compound, symmetry, method, remark, formation enthalpy [eV per atom]
GeSi₂Ta₃Ti₃, No. 189, r2SCAN+SOC, doubtful: it includes the strain energy of another functional's geometry, -0.60
Ag₃PtZn₄, No. 123, r2SCAN+SOC, doubtful: it includes the strain energy of another functional's geometry, -0.17
wolframite-type O₄ScTa, -, MS1, -, -3.31
melilite-type CuO₇Si₂Sr₂, -, r2SCAN-L, doubtful: it includes the strain energy of another functional's geometry, -2.70
S₄Sb₆Te₅, No. 8, HSE06+D3(BJ), doubtful: it includes the strain energy of another functional's geometry, -0.16
CrFeRe₈Si₆, No. 121, PBEsol, -, -0.20
La₂Pd₃Zn₆, No. 189, PET-OMat-S (machine-learned potential), -, -0.53
ordered AlP₀.₆₂₅As₀.₃₇₅, No. 8, LDA, doubtful: it includes the strain energy of another functional's geometry, -0.57
GaLa₂Te, No. 63, PBEsol, -, -1.07
Ge₂S₂Se₄Te, No. 8, rev-vdW-DF2, -, -0.10
Ag₂AuBiCa₄, No. 166, r2SCAN, -, -0.61
Al₂Ga₃InN₆, No. 157, HSE06, -, -0.76